Simulation summary

Crystal; Space group; System; Functional; Remark; Result
gaseous MoF2Cl3; -; name: trichlorodifluoromolybdenum; binary-encounter-Bethe (BEB) theory on Hartree-Fock orbitals with an ωB97M-V threshold; "not checked against measurements; its ionization threshold is unsure"; "electron collisional ionisation rate coefficient in a Maxwellian plasma with kT_e = 2 eV 1.5e-16 m³/s; electron collisional ionisation rate coefficient in a Maxwellian plasma with kT_e = 3 eV 1.6e-15 m³/s"
RuAl(110) (clean surface); -; "C atom (in C8H12Pt; bonded to H and 2 C, and to Ru of the surface; C-C 1.46 to 1.47 Å, C-surface Ru 2.16 Å) of reacted Pt(MeCp)Me3 (split into C8H12Pt (on Al and Ru), CH3 (on Al and Ru) and H (on Ru)), coverage 1.00 per nm²"; r2SCAN ΔSCF on r2SCAN+rVV10 geometries; "not checked against measurements; other products may be lower"; "core-level C 1s binding-energy shift (relative to C bonded to H, 2 C and Pt in gaseous Pt(MeCp)Me3, C-C 1.43 Å, C-Pt 2.33 Å, after adding the adsorbate-free surface's work function) -0.82 eV; initial-state part of the C 1s shift (relative to C bonded to H, 2 C and Pt in gaseous Pt(MeCp)Me3, C-C 1.43 Å, C-Pt 2.33 Å, after adding the adsorbate-free surface's work function) 1.81 eV; final-state (screening) part of the C 1s shift (relative to C bonded to H, 2 C and Pt in gaseous Pt(MeCp)Me3, C-C 1.43 Å, C-Pt 2.33 Å, after adding the adsorbate-free surface's work function) -2.63 eV"
polar orthorhombic (Pca21) Hf0.5Zr0.5O2 with Zn on 6.25% of the cation sites and W on 6.25% of the cation sites; -; stress-free, one quasi-random Hf14Zr14Zn2W2O64 cell, lowest unconstrained path found for polarization reversal in 32 formula units; LDA; not checked against measurements; barrier height for polarization switching 24.0 meV per formula unit
bare Ir(111); -; "surface Ir atom (bonded to 9 Ir, and to W of the adsorbate; level with the adsorbate-free surface's top heavy atom) beside intact adsorbed WOCl4, coverage 0.98 per nm²"; PBEsol ΔSCF on r2SCAN+rVV10 geometries; "its lab check passed, but had no case like this; partly dissociated, with a bond stretched by over 18%; at best metastable, as a reacted form is lower"; "Ir 4f7/2 BE (vs. EF, one-point calibration to experiment) 60.54 eV; Ir 4f7/2 chemical shift referenced to the substrate's own Ir 4f7/2 line -0.27 eV"
V_Ga near the SiO2/Al0.25Ga0.75N interface on the polar faces of Al0.25Ga0.75N; -; 0.8 Å into the Al0.25Ga0.75N from interface 1, the metal face, (0001), of Al0.25Ga0.75N against SiO2, at a site bonded to 3 N + 1 O; HSE; "one site in one model; one charge is only metastable; the defect moves or rebonds away from this site; includes a wider rearrangement of the stack; not converged with the cell's size; this method missed its lab check"; "vertical transition level relative to the valence band maximum of Al0.25Ga0.75N, q = +4 → +3 0.58 eV; ionic relaxation energy in charge state +3 after a vertical transition from charge state +4 0.86 eV; 1D configuration coordinate offset ΔQ, charge states +4/+3 2.7 amu^½ Å"
clean anatase TiO2(101); -; reaction Ti* + 4 CF3COOH(g) → Ti vacancy holding 4 H + Ti(CF3COO)4(g) at a top Ti atom (originally bonded to 5 O), 1.55 nm² cell; r2SCAN+rVV10; "this method missed its lab check on which materials etch; the last uptake includes an O atom's return to its site"; overall reaction energy per removed atom -0.80 eV
(01-12) surface of α-AlF3 at its pentacoordinate site; -; ligand transfer F* + Zn(C2H5)2 → C2H5* + ZnF(C2H5), which hands C2H5 to a top Al atom (originally bonded to 5 F), 1.92 nm² cell; rev-vdW-DF2//r2SCAN+rVV10; "not checked against measurements; the product has a lower form"; "reaction energy from the separated reactants to the separated products 1.63 eV; desorption energy of the product molecule 1.99 eV"
the reaction AlH3(N(CH3)3)* → AlH2(N(CH3)3)* + H* on Mo(110) precovered with 5.3 I per nm²; -; 1.12 nm² cell; optB88-vdW//rev-vdW-DF2; "the same calculation in rev-vdW-DF2 missed its lab check on clean surfaces' barriers; it may split as it lands"; ETS − EIS, with the adsorbed reactant as initial state 0.29 eV
β-gallium sesquioxide; -; zinc dopant on a gallium site neighboring a carbon dopant on an oxygen site, in its lowest form at each charge; DD-r2SCAN; not checked against measurements; "relaxation volume (charge state +3, electron reservoir at the VBM) 7.6 Å³; relaxation volume ΔV_rel of the +3 charge state, Fermi energy at the conduction band edge 29.2 Å³; linear strain dependence of the formation energy under in-plane biaxial tension on (001), defect charge +3, Fermi level pinned at the valence band edge -107 meV/%; strain sensitivity of the charged-state formation energy at the VBM, q = +3, uniaxial tensile stress along [100], signed per unit tensile strain -42 meV/%"
cubic copper; Fm-3m; [001]-oriented step edge on the (110) face, unreconstructed, one layer high; GGA-PBEsol; "not checked against measurements; not resolved from the numerical error"; step interaction parameter A (E_int/L = A/w² for step length L and terrace width w) 10 meV Å
the reactant complex of the gas-phase reaction Ru(cyclo[CHCHCHCHN])(EtCp) + Si(OH)3(Si(OH)3) → Ru(cyclo[CHCHCHCHN])(Si(OH)3) + Si(OH)3(cyclo[C(CH2CH3)CHCHCHCH]); -; "singlet; second reactant: a molecular model of an oxygen vacancy, which is an Si-Si bond; surface modeled: silica"; ωB97X-D3(BJ); -; "S_rel (298 K, 1 bar, separated reactants as zero) -196.2 J/(mol K); sum of Hirshfeld atomic charges Σq over the fragment from reactant 1 0.15 e"
zinc-blende SiGe; F-43m; P on Ge's site next to a vacancy of Si, an ordered alloy, net spin 2 μB at charge -1 and 1 μB at charge -2; HSE; the spin is unsure; "mass-weighted lattice relaxation ΔQ between the -1 and -2 charge states 2.68 amu^½ Å; maximum displacement of any atom between the q = -1 and q = -2 geometries 0.14 Å"